First-principles data

monoclinic ZrO2 [P21/c], Nb on Zr's site next to Sr on Zr's site, charge 0, spin 1/2, about C1 symmetry by DD-PBE0 on HSE06 geometries (remark: this charge is never the stable one) → total spin-up minus spin-down population of the Nb atoms 0.00 electrons, total spin-up minus spin-down population of the O atoms 1.01 electrons, total spin-up minus spin-down population of the Sr atoms 0.02 electrons, total spin-up minus spin-down population of the Zr atoms -0.03 electrons